Simulation summary

formula	symmetry	functional	remark	result
rutile chromium dioxide	-	r2SCAN+U	-	volumetric specific heat at 298 K from r2SCAN+U harmonic phonons 3.10 MJ/(m³·K)
orthorhombic BiTlO₂	Pmm2	HSE06 with spin-orbit coupling	-	ΔE_valley (VBM, HSE06) 21 meV; direct–fundamental bandgap difference ΔEg in HSE06 with SOC 0.18 eV
cubic La₄OTe₄	P4̄3m	r2SCAN+rVV10	-	cell volume per atom 30.5 A^3/atom
tetragonal BaRa₃N₄H₄	I4mm	DFT (r2SCAN)	-	formation enthalpy -0.63 eV atom⁻¹
SrCaSi	Pnma	r2SCAN with independent particles and r2SCAN's gap, where absorption reaches 1 per μm	by direct transitions alone, 0.05 eV above the indirect gap	photon energy at α = 1 × 10⁴ cm⁻¹ 0.74 eV
MgAl2	I4/mmm	DFT (r2SCAN)	-	mean imaginary relative permittivity ε″ due to interband transitions in the 800–2500 nm range 48.0; average C_abs/V of a small sphere in water (λ = 700–1350 nm) 1.5 μm² per μm³; average C_abs/V of a small sphere in water (λ = 400–700 nm) 3.8 μm² per μm³
orthorhombic ThPo₂	Pnma	DFT (r2SCAN)	-	mass per unit volume 10.35 g/cm^3; energy relative to competing phases 34 meV per atom; atomization energy per atom 4.47 eV atom⁻¹
CsBr2Cl	Pnma	DFT (r2SCAN)	-	ion-clamped dielectric constant (r²SCAN) 3.33